Relaxed structures from a DFT study of Mo on In's site next to a vacancy of In in In2O3 (Ia-3)

They can include metastable forms and reference structures, such as a clean host or a free molecule. Learned potentials proposed many of the starting structures, and made any amorphous part.

A periodic cell (In62MoO96), relaxed in HSE06:
159
Lattice="-10.1395 0 10.1395 -10.1395 0 -10.1395 0 -10.1395 -10.1395" pbc="T T T"
In -10.452 -10.099 -17.62
O -8.861 -9.012 -16.794
O -11.525 -9.055 -16.177
In -10.183 -7.558 -15.565
In -7.596 -9.779 -15.213
O -13.677 -8.942 -14.072
O -9.008 -8.56 -14.02
O -11.27 -6.667 -13.94
O -6.252 -9.021 -13.633
In -14.878 -10.134 -12.676
In -9.788 -10.131 -12.694
In -4.709 -10.121 -12.699
In -12.683 -7.607 -12.654
In -7.618 -7.594 -12.69
In -10.498 -5.1 -12.692
O -11.321 -9.041 -11.695
O -8.947 -6.189 -11.694
O -6.182 -6.65 -11.368
O -14.097 -8.584 -11.318
O -3.869 -8.647 -11.265
O -11.256 -3.513 -11.341
O -8.546 -8.948 -11.236
O -11.705 -6.267 -11.207
In -10.142 -7.612 -10.476
Mo -2.464 -9.871 -10.105
In -12.676 -9.804 -10.14
In -7.606 -5.428 -10.139
In -12.675 -4.724 -10.138
In -15.215 -7.61 -9.801
In -5.042 -7.536 -9.83
In -10.112 -2.591 -9.818
O -11.912 -1.23 -9.252
O -1.037 -8.977 -9.195
O -3.653 -6.19 -9.171
O -6.478 -8.953 -9.026
O -16.798 -8.942 -9.044
O -13.655 -6.252 -9.015
O -8.575 -3.891 -9.023
O -3.679 -9.441 -8.92
O -11.263 -8.575 -8.938
O -9.035 -6.658 -8.93
O -14.099 -3.501 -8.935
O -14.025 -9.02 -8.575
O -16.406 -6.182 -8.583
O -6.321 -6.186 -8.575
O -11.334 -3.921 -8.576
O -9.062 -1.144 -8.573
In -10.472 -10.137 -7.613
In -17.721 -7.588 -7.591
In -12.678 -7.607 -7.609
In -7.574 -7.6 -7.594
In -14.879 -5.084 -7.593
In -9.79 -5.079 -7.601
In -4.689 -5.112 -7.617
In -12.705 -2.575 -7.576
In -7.611 -2.54 -7.596
O -6.263 -3.945 -6.654
O -14.013 -1.091 -6.66
O -8.926 -9.025 -6.642
O -11.337 -6.174 -6.637
O -16.394 -3.948 -6.639
O -1.076 -6.024 -6.449
O -16.284 -8.575 -6.265
O -6.171 -8.615 -6.273
O -14.084 -6.633 -6.256
O -9.025 -3.513 -6.265
O -11.273 -1.633 -6.338
O -11.698 -8.933 -6.185
O -18.638 -6.264 -6.194
O -8.572 -6.273 -6.174
O -13.662 -3.883 -6.167
O -3.478 -3.804 -6.19
O -6.638 -1.192 -6.187
O -4.144 -6.454 -6.131
In -10.136 -7.605 -5.421
In -15.216 -2.535 -5.402
In -5.052 -2.544 -5.432
In -7.611 -9.806 -5.063
In -2.568 -5.454 -5.122
In -12.671 -5.421 -5.066
In -17.743 -4.728 -5.072
In -7.576 -4.726 -5.085
In -12.667 -0.306 -5.061
In -15.213 -7.594 -4.727
In -5.077 -7.579 -4.716
In -10.141 -2.544 -4.738
O -16.758 -6.256 -3.952
O -11.702 -3.891 -3.965
O -1.576 -3.886 -3.955
O -8.562 -1.192 -3.961
O -13.632 -8.932 -3.944
O -9.067 -8.594 -3.861
O -11.255 -6.657 -3.863
O -6.672 -6.257 -3.923
O -16.326 -3.501 -3.872
O -6.168 -3.494 -3.874
O -14.085 -1.558 -3.895
O -3.946 -1.553 -3.844
O -6.297 -9.019 -3.5
O -14.013 -6.186 -3.491
O -19.087 -3.965 -3.497
O -8.937 -3.955 -3.513
O -11.318 -1.144 -3.515
O -3.875 -6.176 -3.403
In -2.514 -2.56 -2.572
In -7.593 -2.535 -2.552
In -12.695 -7.588 -2.534
In -7.629 -7.603 -2.537
In -15.555 -5.059 -2.529
In -10.473 -5.071 -2.542
In -5.419 -5.071 -2.527
In -17.744 -2.544 -2.537
In -12.676 -2.538 -2.542
O -8.952 -6.187 -1.556
O -14.017 -3.94 -1.586
O -16.423 -1.103 -1.562
O -11.542 -9.182 -1.488
O -3.888 -3.873 -1.542
O -6.17 -1.13 -1.543
O -6.212 -6.647 -1.181
O -11.253 -3.529 -1.209
O -19.169 -1.573 -1.192
O -8.984 -1.566 -1.202
O -8.676 -8.953 -1.128
O -11.682 -6.325 -1.112
O -16.782 -3.877 -1.109
O -6.646 -3.883 -1.114
O -13.65 -1.192 -1.128
O -3.311 -1.065 -1.087
In -10.141 -7.582 -0.309
In -5.098 -2.566 -0.318
In -15.218 -2.527 -0.337
In -7.62 -5.42 0.01
In -12.694 -4.738 0.007
In -17.786 -0.337 0.01
In -7.574 -0.334 -0.001
In -10.134 -2.54 0.327
O -8.578 -3.885 1.12
O -11.686 -1.187 1.104
O -9.059 -6.656 1.213
O -14.098 -3.444 1.195
O -16.383 -1.551 1.188
O -6.191 -1.579 1.201
O -11.333 -3.938 1.532
O -8.923 -1.099 1.551
In -12.669 -2.528 2.527
In -7.618 -2.545 2.538
In -15.562 0 2.533
In -9.825 -5.063 2.563
In -5.428 -0.036 2.561
O -14.012 -1.076 3.515
O -9.003 -3.482 3.881
O -11.241 -1.548 3.872
O -6.642 -1.212 3.965
In -12.669 -0.335 5.057
In -10.15 -2.565 5.402
O -8.578 -1.207 6.188
O -11.331 -1.108 6.629
In -9.806 -0.034 7.596

A periodic cell (In62MoO96), relaxed in DD-r2SCAN (23.2% exact exchange):
159
Lattice="-10.079 0 10.079 -10.079 0 -10.079 0 -10.079 -10.079" pbc="T T T"
In -10.394 -10.043 -17.516
O -8.809 -8.962 -16.699
O -11.46 -8.998 -16.081
In -10.122 -7.511 -15.476
In -7.552 -9.72 -15.124
O -13.596 -8.888 -13.989
O -8.957 -8.507 -13.938
O -11.197 -6.629 -13.856
O -6.217 -8.967 -13.552
In -14.791 -10.074 -12.598
In -9.73 -10.068 -12.62
In -4.683 -10.06 -12.624
In -12.606 -7.563 -12.579
In -7.573 -7.546 -12.615
In -10.435 -5.069 -12.616
O -11.255 -8.989 -11.625
O -8.891 -6.146 -11.624
O -14.015 -8.532 -11.253
O -6.139 -6.615 -11.3
O -11.189 -3.489 -11.274
O -8.495 -8.89 -11.169
O -3.844 -8.598 -11.197
O -11.635 -6.231 -11.138
In -10.08 -7.566 -10.413
In -12.601 -9.744 -10.079
In -7.559 -5.394 -10.077
In -12.6 -4.696 -10.078
Mo -2.456 -9.8 -10.04
In -5.013 -7.495 -9.763
In -10.056 -2.571 -9.759
In -15.123 -7.562 -9.743
O -11.835 -1.217 -9.18
O -1.04 -8.911 -9.135
O -3.625 -6.157 -9.12
O -16.696 -8.885 -8.994
O -6.449 -8.895 -8.972
O -13.572 -6.216 -8.963
O -8.524 -3.864 -8.973
O -3.673 -9.375 -8.857
O -11.193 -8.522 -8.882
O -8.983 -6.618 -8.874
O -14.017 -3.479 -8.88
O -13.939 -8.968 -8.523
O -16.31 -6.14 -8.532
O -6.283 -6.143 -8.522
O -11.268 -3.899 -8.524
O -9.004 -1.133 -8.523
In -10.409 -10.075 -7.567
In -12.602 -7.56 -7.563
In -4.657 -5.078 -7.574
In -9.732 -5.047 -7.556
In -7.565 -2.524 -7.552
In -7.53 -7.554 -7.548
In -17.615 -7.543 -7.548
In -14.79 -5.051 -7.547
In -12.629 -2.558 -7.531
O -8.872 -8.972 -6.601
O -11.271 -6.133 -6.598
O -16.298 -3.925 -6.599
O -6.225 -3.922 -6.617
O -13.927 -1.084 -6.617
O -1.073 -5.983 -6.414
O -11.202 -1.625 -6.297
O -6.134 -8.562 -6.234
O -16.184 -8.522 -6.231
O -14.003 -6.593 -6.221
O -18.527 -6.228 -6.155
O -8.972 -3.491 -6.23
O -11.629 -8.876 -6.143
O -4.125 -6.417 -6.098
O -8.52 -6.235 -6.134
O -13.58 -3.857 -6.127
O -3.454 -3.779 -6.147
O -6.598 -1.186 -6.147
In -10.075 -7.558 -5.388
In -15.125 -2.519 -5.368
In -5.021 -2.527 -5.4
In -2.556 -5.423 -5.089
In -7.527 -4.697 -5.056
In -7.567 -9.748 -5.032
In -12.595 -5.386 -5.036
In -17.638 -4.699 -5.041
In -12.594 -0.305 -5.03
In -15.123 -7.547 -4.7
In -5.047 -7.536 -4.686
In -10.078 -2.527 -4.709
O -13.55 -8.876 -3.921
O -16.659 -6.218 -3.931
O -6.632 -6.222 -3.901
O -11.631 -3.863 -3.943
O -1.567 -3.863 -3.934
O -14.005 -1.549 -3.866
O -8.51 -1.185 -3.941
O -9.016 -8.541 -3.835
O -11.184 -6.615 -3.839
O -16.227 -3.479 -3.846
O -6.128 -3.471 -3.849
O -3.927 -1.543 -3.818
O -6.262 -8.969 -3.476
O -13.927 -6.145 -3.47
O -18.972 -3.943 -3.475
O -8.879 -3.933 -3.492
O -11.252 -1.133 -3.492
O -3.848 -6.137 -3.383
In -2.501 -2.546 -2.557
In -7.583 -7.557 -2.52
In -12.618 -7.539 -2.521
In -15.461 -5.029 -2.512
In -10.409 -5.037 -2.529
In -5.386 -5.039 -2.512
In -17.64 -2.528 -2.521
In -12.599 -2.521 -2.526
In -7.545 -2.517 -2.536
O -13.93 -3.918 -1.575
O -16.329 -1.094 -1.552
O -11.471 -9.125 -1.481
O -8.896 -6.144 -1.547
O -3.864 -3.852 -1.533
O -6.137 -1.117 -1.534
O -6.171 -6.605 -1.177
O -11.181 -3.504 -1.204
O -19.061 -1.562 -1.187
O -8.932 -1.553 -1.197
O -8.625 -8.896 -1.116
O -11.613 -6.285 -1.106
O -16.682 -3.851 -1.099
O -6.605 -3.853 -1.104
O -13.569 -1.187 -1.116
O -3.296 -1.066 -1.069
In -10.081 -7.532 -0.309
In -15.127 -2.512 -0.334
In -5.062 -2.544 -0.315
In -7.573 -5.384 0.009
In -12.614 -4.708 0.007
In -17.681 -0.333 0.01
In -7.529 -0.329 0
In -10.072 -2.521 0.324
O -8.524 -3.857 1.11
O -11.616 -1.181 1.096
O -9.006 -6.616 1.207
O -14.014 -3.423 1.191
O -6.148 -1.565 1.197
O -16.281 -1.541 1.183
O -11.264 -3.914 1.523
O -8.867 -1.088 1.543
In -9.764 -5.03 2.546
In -12.59 -2.512 2.514
In -7.57 -2.527 2.523
In -15.467 0 2.516
In -5.392 -0.031 2.547
O -13.925 -1.067 3.494
O -11.17 -1.538 3.848
O -8.951 -3.459 3.855
O -6.602 -1.205 3.945
In -12.593 -0.332 5.028
In -10.091 -2.55 5.369
O -8.53 -1.201 6.148
O -11.269 -1.099 6.591
In -9.75 -0.032 7.551

A periodic cell (In62MoO96), relaxed in r2SCAN:
159
Lattice="-10.1569 0 10.1569 -10.1569 0 -10.1569 0 -10.1569 -10.1569" pbc="T T T"
In -10.478 -10.12 -17.652
O -8.882 -9.027 -16.827
O -11.563 -9.06 -16.218
In -10.201 -7.571 -15.599
In -7.611 -9.794 -15.24
O -13.698 -8.957 -14.096
O -9.027 -8.572 -14.047
O -11.287 -6.681 -13.969
O -6.264 -9.035 -13.656
In -14.905 -10.152 -12.697
In -9.805 -10.146 -12.716
In -4.718 -10.136 -12.72
In -12.704 -7.621 -12.676
In -7.631 -7.605 -12.711
In -10.516 -5.108 -12.714
O -11.342 -9.056 -11.716
O -8.961 -6.196 -11.715
O -6.188 -6.666 -11.384
O -11.277 -3.514 -11.36
O -8.561 -8.96 -11.257
O -3.874 -8.658 -11.283
O -14.123 -8.596 -11.339
O -11.726 -6.277 -11.228
In -10.158 -7.623 -10.494
In -12.699 -9.819 -10.157
In -7.616 -5.438 -10.155
In -12.697 -4.732 -10.156
Mo -2.473 -9.874 -10.116
In -15.24 -7.62 -9.817
In -5.046 -7.552 -9.835
In -10.133 -2.592 -9.833
O -1.048 -8.969 -9.201
O -3.64 -6.211 -9.177
O -11.925 -1.226 -9.244
O -16.827 -8.955 -9.061
O -6.503 -8.963 -9.042
O -11.281 -8.586 -8.953
O -13.676 -6.262 -9.031
O -8.587 -3.895 -9.04
O -3.71 -9.445 -8.918
O -9.049 -6.669 -8.945
O -14.122 -3.504 -8.95
O -14.048 -9.036 -8.587
O -16.434 -6.19 -8.596
O -6.325 -6.193 -8.586
O -11.353 -3.929 -8.588
O -9.076 -1.141 -8.586
In -10.491 -10.153 -7.625
In -17.752 -7.6 -7.606
In -12.699 -7.619 -7.622
In -7.587 -7.613 -7.607
In -14.904 -5.09 -7.606
In -9.806 -5.086 -7.614
In -4.691 -5.119 -7.629
In -12.725 -2.578 -7.588
In -7.624 -2.544 -7.609
O -8.942 -9.04 -6.653
O -11.356 -6.183 -6.65
O -16.423 -3.954 -6.651
O -6.271 -3.953 -6.668
O -14.035 -1.095 -6.669
O -1.088 -6.041 -6.476
O -16.313 -8.587 -6.278
O -6.181 -8.627 -6.282
O -14.11 -6.646 -6.268
O -9.04 -3.517 -6.276
O -11.291 -1.637 -6.341
O -11.72 -8.947 -6.193
O -4.144 -6.48 -6.152
O -18.671 -6.274 -6.204
O -8.584 -6.282 -6.184
O -13.684 -3.889 -6.176
O -3.48 -3.814 -6.197
O -6.651 -1.194 -6.196
In -10.153 -7.617 -5.431
In -15.242 -2.538 -5.411
In -5.06 -2.548 -5.442
In -7.624 -9.823 -5.071
In -2.573 -5.468 -5.129
In -12.692 -5.429 -5.075
In -17.774 -4.734 -5.081
In -7.587 -4.733 -5.094
In -12.689 -0.306 -5.069
In -15.24 -7.606 -4.736
In -5.085 -7.592 -4.723
In -10.156 -2.546 -4.744
O -13.654 -8.946 -3.951
O -16.79 -6.265 -3.96
O -11.722 -3.894 -3.972
O -1.581 -3.895 -3.964
O -8.575 -1.193 -3.969
O -9.084 -8.605 -3.866
O -11.272 -6.668 -3.87
O -6.684 -6.268 -3.93
O -16.354 -3.505 -3.877
O -6.176 -3.497 -3.88
O -14.111 -1.561 -3.898
O -3.956 -1.556 -3.851
O -6.308 -9.035 -3.503
O -14.037 -6.194 -3.496
O -19.12 -3.972 -3.501
O -8.949 -3.962 -3.517
O -11.338 -1.142 -3.517
O -3.88 -6.185 -3.411
In -2.521 -2.564 -2.575
In -7.603 -2.537 -2.555
In -12.715 -7.599 -2.54
In -7.641 -7.615 -2.54
In -15.582 -5.068 -2.532
In -10.491 -5.076 -2.548
In -5.427 -5.078 -2.53
In -17.776 -2.547 -2.54
In -12.697 -2.541 -2.545
O -8.966 -6.193 -1.56
O -14.04 -3.947 -1.588
O -16.454 -1.103 -1.564
O -11.556 -9.196 -1.495
O -3.893 -3.883 -1.547
O -6.185 -1.125 -1.548
O -6.221 -6.657 -1.185
O -11.271 -3.531 -1.211
O -19.206 -1.575 -1.194
O -9 -1.567 -1.204
O -8.689 -8.965 -1.126
O -11.705 -6.331 -1.117
O -16.812 -3.882 -1.109
O -6.656 -3.883 -1.113
O -13.673 -1.195 -1.126
O -3.325 -1.074 -1.081
In -10.159 -7.59 -0.313
In -5.098 -2.561 -0.319
In -15.244 -2.531 -0.337
In -7.631 -5.425 0.01
In -12.714 -4.745 0.008
In -17.818 -0.336 0.011
In -7.587 -0.332 0
In -10.15 -2.542 0.328
O -8.59 -3.888 1.122
O -11.707 -1.188 1.107
O -9.073 -6.667 1.216
O -14.122 -3.451 1.2
O -16.41 -1.555 1.191
O -6.196 -1.579 1.204
O -11.352 -3.943 1.537
O -8.938 -1.098 1.556
In -12.689 -2.532 2.533
In -7.628 -2.546 2.542
In -15.588 0.001 2.536
In -9.84 -5.069 2.567
In -5.432 -0.03 2.564
O -14.035 -1.079 3.519
O -9.019 -3.485 3.887
O -11.259 -1.552 3.88
O -6.654 -1.212 3.972
In -12.691 -0.335 5.066
In -10.169 -2.569 5.412
O -8.594 -1.209 6.198
O -11.355 -1.109 6.643
In -9.825 -0.031 7.61
